intermediate of the gas-phase ligand exchange Pt(acac)2 + BCl3 → Pt(acac)Cl + BCl2OC(CH3)(CHC(CH3)(O)), singlet, with both the old and the new bonds; acac: acetylacetonate by PBE0-D3(BJ)//ωB97X-D3(BJ) (remark: not checked against measurements) → H − H(separated reactants) at 298 K -30.8 kJ/mol
the reactant complex of the gas-phase ligand exchange TaH3F2 + AlH3 → TaH4F + AlH2F, singlet by r²SCAN-D4//ωB97X-D3(BJ) (remark: not checked against measurements) → H − H(separated reactants) at 298 K -139.8 kJ/mol
the product complex of the gas-phase ligand exchange In(C2H5)Cl2 + Zn(C2H5)2 → In(C2H5)2Cl + Zn(C2H5)Cl, singlet by r²SCAN-D4//ωB97X-D3(BJ) (remark: not checked against measurements) → H − H(separated reactants) at 298 K -147.9 kJ/mol
product complex of the gas-phase ligand exchange Mo((CH3)3CN)2Cl2 + AlH3 → MoH((CH3)3CN)2Cl + AlH2Cl, singlet by PW6B95-D3(BJ)//ωB97X-D3(BJ) (remark: not checked against measurements) → H − H(separated reactants) at 298 K -185.5 kJ/mol
reactant complex of the gas-phase protolysis SiH3N(CH3)2 + CH3C(O)OH → SiH2(N(CH3)2)(OC(CH3)(O)) + H2, singlet by PBE0-D3(BJ)//ωB97X-D3(BJ) (remark: not checked against measurements) → H − H(separated reactants) at 298 K -39.3 kJ/mol
the reactant complex of the gas-phase oxidative addition Ru(Me-amd)2(CO) + CH3CH2I → Ru(Me-amd)2(C2H5)I(CO), singlet; Me-amd: N,N'-dimethylacetamidinate by ωB97M-V//ωB97X-D3(BJ) (remark: not checked against measurements) → H − H(separated reactants) at 298 K -71.7 kJ/mol
initial complex formed between Ru(C6H6) and PH3 in the gas phase before the oxidative-addition step that yields RuH(C6H6)(PH2), triplet by PBE0-D3(BJ)//ωB97X-D3(BJ) (ωB97X-V for some structures) (remark: not checked against measurements) → H − H(separated reactants) at 298 K -155.5 kJ/mol
the product complex of the gas-phase ligand exchange WH3Cl3 + AlH3 → WH4Cl2 + AlH2Cl, singlet by PBE0-D3(BJ)//ωB97X-D3(BJ) (remark: not checked against measurements) → H − H(separated reactants) at 298 K -230.0 kJ/mol
pre-reactive complex in the gas-phase reaction of Ti(CH3)Cl3 with CH3CH(CH3)OH forming Ti(CH3CH(CH3)O)Cl3 and CH4, singlet by PBE0-D3(BJ)//ωB97X-D3(BJ) (remark: not checked against measurements) → H − H(separated reactants) at 298 K -48.6 kJ/mol
reactant complex of the gas-phase protolysis SiH(N(CH3)2)3 + HCl → SiHCl(N(CH3)2)2 + HN(CH3)2, singlet by ωB97M-V//ωB97X-D3(BJ) (remark: not checked against measurements) → H − H(separated reactants) at 298 K -38.0 kJ/mol
reactant complex of the gas-phase reaction Ru(cyclo[CHCHCHCHN])(EtCp) + SiF(OSiH3)3 → Ru(cyclo[CHCHCHCHN])F + Si(OSiH3)3(cyclo[C(CH2CH3)CHCHCHCH]), singlet; second reactant: a molecular model of a fluoride; surface modeled: silica by r²SCAN-D4//ωB97X-D3(BJ) (remark: not checked against measurements) → H − H(separated reactants) at 298 K -36.0 kJ/mol
prereaction complex for the ligand exchange SiH2ClCH3(g) + BH3(g) → SiH3Cl(g) + BH2CH3(g), singlet by r²SCAN-D4//ωB97X-D3(BJ) (remark: not checked against measurements) → H − H(separated reactants) at 298 K -75.3 kJ/mol
initial complex formed between Ru(CH2CHCH2)2 and HI in the gas phase before the oxidative-addition step that yields RuH(CH2CHCH2)2I, singlet by ωB97M-V//ωB97X-D3(BJ) (remark: not checked against measurements) → H − H(separated reactants) at 298 K -58.9 kJ/mol
post-reactive complex in the gas-phase reaction of Nb(CH3O)5 with HCOOH to give Nb(CH3O)4(HCOO) and CH3OH, singlet by ωB97M-V//ωB97X-D3(BJ) (remark: not checked against measurements) → H − H(separated reactants) at 298 K -109.3 kJ/mol
the reactant complex of the gas-phase oxidative addition Rh(hfac)(CO) + HCl → RhH(hfac)Cl(CO), singlet; hfac: hexafluoroacetylacetonate by ωB97M-V//ωB97X-D3(BJ) (remark: not checked against measurements) → H − H(separated reactants) at 298 K -83.6 kJ/mol
pre-reaction complex of the gas-phase protolysis GeCl(OH)3 + H2O → Ge(OH)4 + HCl, singlet by PBE0-D3(BJ)//ωB97X-D3(BJ) (remark: not checked against measurements) → H − H(separated reactants) at 298 K -33.2 kJ/mol